First-principles data

compound, case, method, d(H–H) of the forming bond [angstrom], Mayer bond order for the newly forming hydrogen–hydrogen bond
transition state of the gas-phase protolysis SiH(CH3)3 + CH3C(O)OH → Si(CH3)3(OC(CH3)(O)) + H2, on the singlet potential energy surface, ωB97X-D3(BJ), 0.94, 0.50
transition state of the gas-phase protolysis TaH2Cp2(OH) + H2O → TaHCp2(OH)2 + H2, on the singlet potential energy surface, ωB97X-D3(BJ), 0.98, 0.42
first-order saddle point on the gas-phase protolysis pathway from SiHI2OH + H2O to SiI2(OH)2 + H2, on the singlet potential energy surface, ωB97X-D3(BJ), 1.13, 0.35